Simulation summary

* V_O + 2 H near the a-HfO$_{2}$/a-InGa$_{3}$Zn$_{2}$O$_{8}$ interface, 0.7 Å into the amorphous InGa3Zn2O8 from interface 1: TASK (remark: one site in one model; one charge is only metastable; the glass itself may hold the carrier; the passivant doesn't stay bonded at the defect; the same calculation in HSE06 missed its lab check) transition level above valence band of amorphous InGa3Zn2O8 (+2/0) 2.92 eV